Simulation summary

Cu (Fm-3m, #225), Ru-P complex formed by replacing two Cu atoms with one Ru and one P, cell with 108 lattice sites, actual separation 3.63 Å, nominal site separation 3.57 Å, 4 mutual host neighbours; r2SCAN meta-GGA; excess relaxation volume of the pair over the two separated defects combined 0.1 Å^3; greatest distance moved by a host atom 0.04 angstrom; Ru Bader charge -0.26 e; closest Ru-Cu contact 2.54 angstrom; displacement of Ru from the ideal lattice site 0.04 angstrom; P Bader charge -0.54 e
Al (Fm-3m, #225), complex of substitutional Ti_Al with off-centre F_Al, supercell of 108 sites, pair distance 3.52 Å, ideal sites 3.99 Å apart, 2 shared host neighbours, F with 3 neighbouring Al; r2SCAN meta-GGA; excess relaxation volume of the pair over the two separated defects combined 0.2 Å^3; greatest distance moved by a host atom 0.19 angstrom; Ti Bader charge 0.91 e; closest Ti-Al contact 2.78 angstrom; displacement of Ti from the ideal lattice site 0.05 angstrom; F Bader charge -1.05 e